First-principles data

Q: What does LDA give for Si2CGe (I-42d) (+1% biaxial strain in the (001) plane) (remark: without LO-TO splitting)?
A: The highest Γ-point phonon frequency is 705 1/cm.

Task: estimate the r²SCAN result for YLaSi$_2$O$_7$ (C2, No. 5) (on the lattice of YLuSi2O7).
Answer: hole eff. mass (directional harmonic avg.) 1.359 m_0